Simulation summary

Calculations on the reaction Si-CH3 + H2S → Si-SH + CH4 of one molecule with one Si-CH3 bond in amorphous SiC:H dielectric whose H atomic fraction is 42% (represented by Si₄₀C₄₄H₆₀) (one representative site: d(Si–C) = 1.89 Å, attacked Si neighbors 4 C, leaving C neighbors 3 H + 1 Si, ∠Si–C–X = 111°, 111°, 112° from this bond) with r2SCAN on r2SCAN+rVV10 geometries (remark: barely checked against measurements; the glass is a bond-switching model; probably about 0.2 eV too low, to judge by coupled cluster on molecules) yield a transition-state energy (relative to the free gas and the empty glass) of 2.85 eV and an activation barrier (from the molecule's lowest state beside the bond) of 1.66 eV.

Calculations on S diffusion along the Σ19 (331)[1-10] symmetric tilt grain boundary in fcc Cu with RPBE (remark: the same calculation in r2SCAN missed its lab check) yield a migration barrier of the pair of substitutional S and a vacancy on Cu sites (along [1-10]) of 0.42 eV, a migration barrier of the pair of substitutional S and a vacancy on Cu sites (along [11-6]) of 0.49 eV, a migration barrier of the S interstitial or interstitialcy (along [1-10]) of 0.39 eV and a migration barrier of the S interstitial or interstitialcy (along [11-6]) of 1.11 eV.

With PBEsol, we obtain for the band of the antisymmetric Hf-O stretch of OH bonded to Hf (one mode per cell) at the reacting site before the step Hf-O-H* + Zr(NMe2)4 → Hf-O-Zr(NMe2)3* + HNMe2 (earlier: HfCl4 binds at O-H and loses Cl as HCl, then H2O replaces the grafted group's Cl with OH, releasing HCl (three times)) on α-cristobalite SiO₂(101) with a single-silanol density of 4.9 nm⁻² (supercell cross-section 1.6 nm²) (remark: not checked against measurements; less sure, as it couples to atoms that were held; rough, from few k-points) an infrared intensity (per cell, summed over both in-plane directions) of 250 km/mol.

With rev-vdW-DF2, we obtain for an ordered monolayer of the phosphonic acid C7H9O3P (R-PO(OH)2 → RPO3H* + H*, R = benzyl, H* on a surface anion) on clean rutile TiO₂(110) (3.49 molecules per square nanometre, with 2 in the computational cell) (remark: this kind of calculation missed its lab check; sensitive to the slab's thickness; such changes were mostly too negative; protons moved, so the layer isn't quite the equation's product) a change in work function on coating (the step in the vacuum level, with no band bending) of -1.50 eV.

With harmonic transition-state theory on rev-vdW-DF2, we obtain for the reaction WF6* → WF5* + F* on Si-terminated tetragonal WSi2(112) precovered with 14.5 Si per nm² (1.24 nm² cell) (remark: this method missed its lab check on clean surfaces' barriers; the search may have missed a lower arrangement of the layer; the saddle is mainly another motion than the bond's breaking; may be too fast, as any rise to the separated fragments isn't counted) a log10 of the reaction probability per collision from the gas (300 °C) of -1.1.

Calculations on the reaction Ni(EtCp)2* → Ni(cyclo[C(CHCH3)CHCHCHCH])(EtCp)* + H* on Ni/Si-terminated NiSi(111) precovered with 2.6 Si per nm² (1.54 nm² cell) with harmonic transition-state theory on optB88-vdW//rev-vdW-DF2 (remark: the same calculation in rev-vdW-DF2 missed its lab check on clean surfaces' barriers; may be too fast, as any rise to the separated fragments isn't counted) yield a log10 of the forward rate constant in s⁻¹ (200 °C) of 4.1, a log10 of the forward rate constant in s⁻¹ (300 °C) of 5.8, a log10 of the forward rate constant in s⁻¹ (400 °C) of 7.0 and a log10 of the reaction probability per collision from the gas (300 °C) of 0.0.

With r2SCAN+rVV10, we obtain for a CuInP2S6-type monolayer of CuAlP2Se6 (in a form with the mobile ion in the middle plane, moved towards the phosphorus, on the polar form's lattice) (remark: not checked against measurements) an energy relative to the polar form of 55.9 meV per 10-atom cell.

With r2SCAN on r2SCAN+rVV10 geometries, we obtain for a freestanding (100)-oriented nonpolar Pbcn ZrO₂ thin film with a thickness of 6 cation layers (Miller indices referred to a 5.0 × 5.6 × 5.2 Å cell, 1 HF adsorbed per 29 Å² surface cell on each side) (remark: not checked against measurements) an energy of the crystal that it was cut from relative to the bulk monoclinic (P21/c) phase of 125.9 meV per cation.

With RPBE//rev-vdW-DF2, we obtain for the reaction Al(CH3)2Cl* → Al(CH3)Cl* + CH3* on Al-terminated RuAl(100) precovered with 1.9 dmbd per nm² (1.61 nm² cell, dmbd: 2,3-dimethylbutadiene) (remark: the clean surface's cell may differ in width) an energy of the transition state less that on the clean surface, both relative to the gas of 0.87 eV.

With r2SCAN, we obtain for Cu on Ga's site at the perfect basal screw dislocation in GaN [P63mc] (Burgers vector 1/3⟨11-20⟩, line along ⟨11-20⟩, core structure: shuffle set, in the middle of a six-membered ring, one defect per 12.7 Å of line) (remark: this method missed its lab check in Si) a binding energy to the dislocation (positive if they attract, Fermi level 0.16 eV above the valence band) of 1.20 eV and a binding energy to the dislocation (positive if they attract, Fermi level 2.15 eV above the valence band) of 1.28 eV.

Calculations on dissolved Fe in Ta [Im-3m] with RPBE on r2SCAN geometries (remark: the same calculation in r2SCAN missed its lab check on differences between solutes) yield an equilibrium activation energy of diffusion by vacancies, from its most stable site of 3.97 eV.

Calculations on a Zn atom (bonded to 4 O; 3.17 Å from the defect) at an O vacancy (charge 0; the missing O was bonded to 1 Ga and 3 Zn; nearest metals Zn at 1.2 Å, Ga at 1.4 Å, Zn at 3.0 Å, Zn at 3.2 Å and Ga at 3.2 Å) in amorphous In-Ga-Zn-O (In:Ga:Zn = 1:3:2) with r2SCAN (remark: such values missed their lab check; a learned potential made the glass; includes a lasting rearrangement of the glass) yield a quadrupole coupling C_Q of ⁶⁷Zn of 22.8 MHz and a field-gradient asymmetry η of 0.49.

Calculations on randomly placed Cl atoms on Ni sites in AlNi [Pm3̄m, No. 221] (11.8 defects per 100 lattice sites, i.e. 24% of the Ni sublattice) with PBEsol (remark: the lattice partly rebuilt itself on relaxing; a cell changed shape, which a film might not allow) yield a typical distance from Cl to the nearest Cl of 2.97 Å, a typical distance from Cl to the nearest Ni of 2.37 Å, a typical distance from Cl to the nearest Al of 2.31 Å, a typical distance from Ni to the nearest Ni of 2.68 Å, a typical distance from Ni to the nearest Al of 2.38 Å and a typical distance from Al to the nearest Al of 2.71 Å.

With r2SCAN+rVV10, we obtain for the band of the umbrella of CH3 bonded to O (one mode per cell) at the reacting site after the step MeOH → OMe* + H* (MeOH dissociates at a bond to H) on (2×2)-O/Ru(0001), 0.25 ML in hcp hollow sites (supercell cross-section 1.0 nm²) (remark: such values missed their lab check in r2SCAN+rVV10; the product may have lower forms) a harmonic wavenumber of 1430 cm-1 and a harmonic wavenumber with D in place of H of 1076 cm-1.

With harmonic transition-state theory on r2SCAN+rVV10//rev-vdW-DF2, we obtain for the reaction Cu(P(CH3)3)(Cp)* → Cu(cyclo[CCHCHCHCH])(P(CH3)3)* + H* on Al-terminated θ-CuAl2(001) precovered with 21.9 Cu per nm² (cell cross-section 1.83 nm^2) (remark: the same calculation in rev-vdW-DF2 missed its lab check on clean surfaces' barriers; the layer has a lower arrangement that the search missed; the surface itself rearranges; the layer is metastable; may be too fast, as any rise to the separated fragments isn't counted) a log10 of the reaction probability per collision from the gas (300 °C) of 0.0.

Calculations on Si on Ga's site next to a vacancy of Ga in zinc-blende GaAs [F-43m] (charge -1, spin 1/2, about C1 symmetry, nucleus: As with 4 Ga at 2.45 to 2.47 Å, 4.09 Å from the atom with the most spin) with DD-PBE0 on HSE06 geometries (remark: the isotropic part lacks core polarization) yield an isotropic ⁷⁵As hyperfine coupling a of 13.8 MHz and an axial ⁷⁵As hyperfine coupling b (A∥ = a + 2b) of 13.4 MHz.